First-principles data

| compound | symmetry | system | functional | remark | result |
|---|---|---|---|---|---|
| ilmenite-type ZnSnO3 | - | -1% uniaxial strain along [0001] | rigid-ion Morse (force field) | - | strain-induced change in total energy 0.711 meV/atom; longitudinal stress in uniaxial tension (+) or compression (−) -2.051 GPa |
| tetragonal CsSnBr3 | - | +3% biaxial strain in the (001) plane, other dimensions held | r2SCAN | - | strain-induced change in total energy 8.914 meV/atom; mean in-plane stress (negative in compression) 1.216 GPa |
| GeSiC | I-4m2 | +3% biaxial strain in the (001) plane, other dimensions held | r2SCAN | doubtful | strain-induced change in total energy 24.10 meV/atom |
| Mn4GaGe3 | R3 | +3.6% biaxial strain in the (10-10) plane, other dimensions held | MACE-MPA-0 (machine-learned potential) | - | strain-induced change in total energy 26.03 meV/atom; mean in-plane stress (negative in compression) 7.683 GPa |
| C5H9NO6S | P-1 | -1.5% uniaxial strain along [001] | PET-OMAD-S+D3(BJ) (machine-learned potential) | - | strain-induced change in total energy 0.183 meV/atom; longitudinal stress in uniaxial tension (+) or compression (−) -0.431 GPa |
| TaWIr6 | P-6m2 | -1% biaxial strain in the (0001) plane | SevenNet-0 (machine-learned potential) | - | strain-induced change in total energy 3.887 meV/atom; mean in-plane stress (negative in compression) -4.212 GPa |
| Na3AuTe2 | I4132 | +2.4% uniaxial strain along [111] | r2SCAN | - | strain-induced change in total energy 1.024 meV/atom; longitudinal stress in uniaxial tension (+) or compression (−) 0.569 GPa |
| Fe3PdNi12 | P4/mmm | +1.5% shear strain between [001] and [110] | EAM (force field) | - | strain-induced change in total energy 0.872 meV/atom; σ_shear 1.644 GPa |
| Ni3Al5 | C2/m | +3% biaxial strain in the (001) plane, other dimensions held | EAM (force field) | - | strain-induced change in total energy 18.70 meV/atom; mean in-plane stress (negative in compression) 6.679 GPa |
| C4H5BrClN3 | P-1 | +4.5% biaxial strain in the (001) plane, other dimensions held | rVV10 | - | strain-induced change in total energy 4.663 meV/atom; mean in-plane stress (negative in compression) 1.160 GPa |
| MoO3 | Cmcm | -2% uniaxial strain along [100] | r2SCAN+rVV10 | - | strain-induced change in total energy 7.209 meV/atom; longitudinal stress in uniaxial tension (+) or compression (−) -9.038 GPa |
| Au8Ag3 | C2/m | -3% biaxial strain in the (001) plane | EAM (force field) | - | strain-induced change in total energy 13.47 meV/atom; mean in-plane stress (negative in compression) -4.387 GPa |
| MgRh4CoGa2 | P4/mmm | +3.6% shear strain between [001] and [110] | MACE-MPA-0 (machine-learned potential) | - | strain-induced change in total energy 5.717 meV/atom; σ_shear 3.647 GPa |
| Fe6Co2Pt3Ni | Amm2 | +1.5% biaxial strain in the (100) plane | SevenNet-l3i5 (machine-learned potential) | - | strain-induced change in total energy 3.674 meV/atom; mean in-plane stress (negative in compression) 2.883 GPa |
| Bi2O3 | P31c | -1.2% biaxial strain in the (0001) plane | r2SCAN | - | strain-induced change in total energy 2.293 meV/atom; mean in-plane stress (negative in compression) -1.582 GPa |
| SrCu2O2 | I41/amd | +2.25% uniaxial strain along [110], other dimensions held | rigid-ion Morse (force field) | doubtful: it relaxed to a cell whose proportions differ from the given one's by over 8% | strain-induced change in total energy 1.542 meV/atom; longitudinal stress in uniaxial tension (+) or compression (−) 1.585 GPa |
| Cu4ScInAl2S4Se4 | C2 | -2% biaxial strain in the (100) plane | CHGNet 0.3.0 (machine-learned potential) | - | strain-induced change in total energy 2.060 meV/atom; mean in-plane stress (negative in compression) -0.744 GPa |
| C5FeO5 | C2/c | -2% biaxial strain in the (001) plane | PET-OMat-S+D3(BJ) (machine-learned potential) | - | strain-induced change in total energy 0.671 meV/atom; mean in-plane stress (negative in compression) -0.287 GPa |
| SnO2 | I4/m | +1.12% shear strain between [100] and [001] | PBEsol | - | strain-induced change in total energy 0.343 meV/atom; σ_shear 0.641 GPa |
| orthorhombic TiNiSi | - | +1% uniaxial strain along [100] | CHGNet 0.3.0 (machine-learned potential) | - | strain-induced change in total energy 0.200 meV/atom; longitudinal stress in uniaxial tension (+) or compression (−) 0.537 GPa |
| K5AgO2Se | P4/mmm | +2% uniaxial strain along [001], other dimensions held | PET-OMat-S+D3(BJ) (machine-learned potential) | - | strain-induced change in total energy 2.090 meV/atom; longitudinal stress in uniaxial tension (+) or compression (−) 1.090 GPa |
| SrPbCu4O6 | C2/m | -4.5% uniaxial strain along [100] | PBEsol | - | strain-induced change in total energy 18.84 meV/atom; longitudinal stress in uniaxial tension (+) or compression (−) -10.31 GPa |
| Zr2SnSSe5 | Cm | +0.8% biaxial strain in the (001) plane | BEEF-vdW | - | strain-induced change in total energy 0.961 meV/atom; mean in-plane stress (negative in compression) 0.696 GPa |
| TbTe | Fm-3m | +2% biaxial strain in the (110) plane | MACE-MPA-0 (machine-learned potential) | - | strain-induced change in total energy 6.226 meV/atom; mean in-plane stress (negative in compression) 1.644 GPa |
| ordered RuSi0.75Ge0.25 | R3 | +2.4% uniaxial strain along [1-100] | PBEsol | - | strain-induced change in total energy 6.122 meV/atom; longitudinal stress in uniaxial tension (+) or compression (−) 6.170 GPa |
| Ag3AsO4 | P-43n | -3% biaxial strain in the (001) plane, other dimensions held | PET-MAD-S 1.6 (machine-learned potential) | - | strain-induced change in total energy 16.26 meV/atom; mean in-plane stress (negative in compression) -6.520 GPa |
| La4Pd3Rh | P-1 | -1% biaxial strain in the (001) plane | MACE-MPA-0 (machine-learned potential) | - | strain-induced change in total energy 1.119 meV/atom; mean in-plane stress (negative in compression) -0.694 GPa |
| BaCu2O2 | I41/amd | -3% biaxial strain in the (110) plane | rigid-ion Morse (force field) | doubtful: it relaxed to a cell whose proportions differ from the given one's by over 8% | strain-induced change in total energy 7.766 meV/atom; mean in-plane stress (negative in compression) -2.617 GPa |
| AgC4N3 | Ima2 | -0.8% biaxial strain in the (010) plane | MACE-MPA-0+D3(BJ) (machine-learned potential) | - | strain-induced change in total energy 0.696 meV/atom; mean in-plane stress (negative in compression) -0.915 GPa |
| Cd3S2Te | Cm | +4.5% biaxial strain in the (001) plane, other dimensions held | PET-OMat-S (machine-learned potential) | - | strain-induced change in total energy 35.08 meV/atom; mean in-plane stress (negative in compression) 3.825 GPa |
| AgC2N3 | Cmcm | -1% uniaxial strain along [001] | PBEsol | - | strain-induced change in total energy 0.238 meV/atom; longitudinal stress in uniaxial tension (+) or compression (−) -0.533 GPa |
| SrPd2SnP | I4mm | +2.4% biaxial strain in the (001) plane, other dimensions held | MACE-MPA-0 (machine-learned potential) | - | strain-induced change in total energy 9.533 meV/atom; mean in-plane stress (negative in compression) 2.888 GPa |